First-principles data

With HSE06, we obtain for Si on C's site next to a vacancy of C in 4H-SiC in P63mc (4H polytype, charge -1, spin 1/2, on the quasi-cubic site of C and the quasi-cubic site of C, about C1 symmetry) a combined contribution of all carbon atoms to the net spin magnetisation of 0.28 electrons and a combined contribution of all silicon atoms to the net spin magnetisation of 0.72 electrons.

With r2SCAN on HSE06 geometries, we obtain for a C–N defect pair (C_Si–N_O) in alpha-quartz SiO2 in P3_221 (charge state 0, total spin 1/2, approximate point group C1) a combined contribution of all carbon atoms to the net spin magnetisation of -0.01 electrons, a combined contribution of all nitrogen atoms to the net spin magnetisation of 0.85 electrons, a combined contribution of all oxygen atoms to the net spin magnetisation of 0.16 electrons and a combined contribution of all silicon atoms to the net spin magnetisation of 0.01 electrons.

With PBEsol on HSE06 geometries, we obtain for O-site C (C_O) in monoclinic HfO2 (q = +1, S = 1/2, 3-fold coordinated O site with a mean Hf–O distance of 2.08 Å, approximate C1 symmetry) a combined contribution of all carbon atoms to the net spin magnetisation of 0.66 electrons, a combined contribution of all hafnium atoms to the net spin magnetisation of 0.09 electrons and a combined contribution of all oxygen atoms to the net spin magnetisation of 0.24 electrons.

Calculations on a C–C defect pair (C_Si–C_i) in diamond cubic Si in Fd-3m (q = -1, S = 1/2, approximately C_2v symmetry) with DD-PBE0 on HSE06 geometries yield a combined contribution of all carbon atoms to the net spin magnetisation of 0.57 electrons and a combined contribution of all silicon atoms to the net spin magnetisation of 0.43 electrons.

Calculations on a C–O defect pair (C_Si–O_N) in beta-Si3N4 (q = -2, S = 1/2, 3-fold coordinated N site with a mean Si–N distance of 1.74 Å, approximate C1 symmetry) with HSE06 yield a combined contribution of all carbon atoms to the net spin magnetisation of 0.70 electrons, a combined contribution of all nitrogen atoms to the net spin magnetisation of 0.18 electrons, a combined contribution of all oxygen atoms to the net spin magnetisation of 0.03 electrons and a combined contribution of all silicon atoms to the net spin magnetisation of 0.09 electrons.